First-principles data

* gas-phase electron-impact dissociative ionization e + Y(OH)$_{3}$ → Y(OH)$_{2}$⁺ + OH + 2e: r²SCAN-D4//ωB97X-D3(BJ) (remark: not checked against measurements) thermodynamic threshold (T = 0 K) 10.75 eV
* dissociative electron attachment to gas-phase HfF$_{4}$(AsH$_{3}$) giving HfF$_{3}$(AsH$_{3}$)⁻ (a weakly bound complex of fragments) + F: B2GP-PLYP-D3(BJ)//ωB97X-D3(BJ) (remark: not checked against measurements) thermodynamic threshold (T = 0 K) 5.97 eV
* gas-phase ion-pair formation e⁻ + SnMe3(OSiMe3) → SnMe3⁺ + OSiMe3⁻ + e⁻: ωB97M-V//ωB97X-D3(BJ) (remark: not checked against measurements) thermodynamic threshold (T = 0 K) 7.75 eV
* gas-phase dissociative ionization e⁻ + SiCl2(OtBu) → SiCl2 + OtBu⁺ (rearranged) + 2 e⁻: ωB97M-V//ωB97X-D3(BJ) (remark: not checked against measurements) thermodynamic threshold (T = 0 K) 8.78 eV